Simulation summary

Compound	Space group	Case	Method	Remark	Result
Si0.5Ge0.5(100)-(2×1), with one H on each dimer atom	-	O atom (in CH3O2; bonded to H and C) of reacted HCOOH (turned into CH3O2 (with H from the slab, on Si)), coverage 0.82 per nm²	r2SCAN on r2SCAN+rVV10 geometries	one random arrangement of the alloy; other products may be lower	ground-state partial charge on O from Bader analysis -1.16 e; Bader charge of O with the core hole (hole charge included) -0.74 e; increase in the adsorbate's Bader electron population with the core hole (an overestimate of the charge transfer) 0.18
InGaZnO4	P2/m	P on O's site, Ga and Zn ordered in rows, charge -1, on the O site with 1 Zn at 1.98 Å and 3 In at 2.15 to 2.17 Å	r²SCAN	-	atoms-in-molecules (AIM) charge of one oxygen atom 4.2 Å from the defect's center -1.31 e; O Bader charge (mean of 2 atoms, 5.3 Å from defect centre) -1.31 e
low-cristobalite SiO<sub>2</sub> (101) facet terminated by single silanols at 4.9/nm²	-	O atom (in C9H17HfN2O3; bonded to C and O) of the adsorbed product of the step O-Hf(C5H5)(NMe2)2* + O3 → O-Hf(NMe2)2(C5H5O3)* (earlier: HfCp(NMe2)3 binds at O-H and loses NMe2 as HNMe2), surface concentration Γ = 0.61 nm⁻²	r2SCAN on r2SCAN+rVV10 geometries	the product may have lower forms	ground-state partial charge on O from Bader analysis -0.57 e
Ru(0001), with a quarter layer of O in hcp hollows (2×2)	-	O atom (bonded to H and C; donating an H bond to O) of intact adsorbed hexafluoroacetylacetone (enol), coverage 0.99 per nm²	r2SCAN on r2SCAN+rVV10 geometries	-	ground-state partial charge on O from Bader analysis -1.18 e; Bader charge of O with the core hole (hole charge included) -0.75 e; increase in the adsorbate's Bader electron population with the core hole (an overestimate of the charge transfer) 0.62